Simulation summary

r2SCAN+rVV10 run on hydroxylated (101) surface of α-cristobalite SiO2, 4.9 OH nm⁻², all single silanols, reaction O-H* + HfBr4 → O-HfBr3* + HBr (first ligand exchange), A = 1.63 nm² per surface cell (remark: this method missed its lab check on barriers; a lower path may exist) finished: activation barrier (from the adsorbed state) = 0.71 eV, transition-state energy (relative to the separated reactants) = -0.40 eV, reverse barrier (from an intermediate) = 0.63 eV, overall barrier (largest rise from any state to a later one, desorption included) = 0.71 eV
HSE06-D3(BJ)//r2SCAN+rVV10 run on Si(100)-(2×1) slab fully F-capped at the dimers, one F per dimer atom, etch step (*Ge)SiF3 → *GeF + SiF2(g) (SiF2 leaving; once the site has reacted with 2 F2; Ge in place of two of the site's Si neighbours), surface area of 1.18 nm² per cell (remark: r2SCAN+rVV10 missed its lab check on barriers; other bonds change too; the products lie above the transition state; the saddle covers only part of the step) finished: activation barrier = 3.18 eV, overall barrier (largest rise from any state to a later one, desorption included) = 3.39 eV
ωB97M-V//r2SCAN+rVV10 with a CCSD(T) cluster correction run on Si0.5Ge0.5(100)-(2×1), with one H on each dimer atom, reaction Si-H* + AlMe3 → Si-AlMe2* + CH4 (ligand exchange on a hydrogen-ended surface), 1.22 nm² cell (remark: not checked against measurements; one random arrangement of the alloy) finished: activation barrier (from the adsorbed state) = 1.23 eV, transition-state energy (relative to the separated reactants) = 0.67 eV, reverse barrier (from the adsorbed products) = 1.61 eV, overall barrier (largest rise from any state to a later one, desorption included) = 1.23 eV
RPBE//r2SCAN+rVV10 run on hydroxylated α-Al2O3(0001) with 15.3 bridging OH/nm², reaction O-H* + Si(nPr)Cl3 → O-Si(nPr)Cl2* + HCl (first ligand exchange), A = 1.37 nm² per surface cell (remark: r2SCAN+rVV10 missed its lab check on barriers) finished: activation barrier (from the adsorbed state) = 1.48 eV, transition-state energy (relative to the separated reactants) = 1.81 eV, reverse barrier (from an intermediate) = 0.86 eV, overall barrier (largest rise from any state to a later one, desorption included) = 1.95 eV
rev-vdW-DF2//r2SCAN+rVV10 run on (0001) surface of β-Si3N4 bearing 6.0 Si-H bonds and 6.0 NH groups per square nanometer, reaction Si-H* + SiMe3(NMe2) → Si-SiMe3* + HNMe2 (SiMe3(NMe2) = (dimethylamino)trimethylsilane), A = 1.50 nm² per cell (remark: r2SCAN+rVV10 missed its lab check on barriers) finished: activation barrier (from the adsorbed state) = 2.21 eV, transition-state energy (relative to the separated reactants) = 1.68 eV
HSE06-D3(BJ)//r2SCAN+rVV10 run on Cu2O(100) with 5.6 bridging OH per nm² (a model of copper's native oxide), reaction RuCpEt(CO)2 → C9H9O2Ru* + H* (by C-H scission; RuCpEt(CO)2 = dicarbonyl(cyclopentadienyl)(ethyl)ruthenium), 1.43 nm² cell (remark: r2SCAN+rVV10 missed its lab check on barriers) finished: activation barrier (from the adsorbed state) = 1.47 eV, transition-state energy (relative to the separated reactants) = 0.54 eV